Within r²SCAN, monoclinic Na₃Mg₂TcO₆ (sodium magnesium technetium oxide) (C2/m) is found to have an other spins edge below the valence band top of 1.68 eV and an other spins edge above the conduction band bottom of 0.84 eV. Within r2SCAN+rVV10, C26H24CuN6O6 (P-1) is found to have an other spins edge below the valence band top of 0.32 eV and an other spins edge above the conduction band bottom of 0.36 eV.